First-principles data

## O_i near the SiO₂/4H-SiC interface, polar (0001) and (000-1) faces, 4.9 Å into the 4H-SiC from interface 2, the C face, (000-1), of 4H-SiC against SiO2, bonded to 1 C + 2 Si at charge +2, bonded to 3 Si at charge -2
HSE06 results
remark: one site in one model; one charge is only metastable; this method missed its lab check
ε(+2/+1) − E_VBM, 4H-SiC: -0.27 eV
(+2/+1) level below EC of 4H-SiC: 3.40 eV
ε(+2/+1) − E_VBM, a-SiO₂: 2.16 eV
depth of the (+2/+1) defect level below the conduction band edge of amorphous SiO₂: 5.31 eV
ε(0/-1) − E_VBM, 4H-SiC: 3.43 eV
(0/-1) level below EC of 4H-SiC: -0.29 eV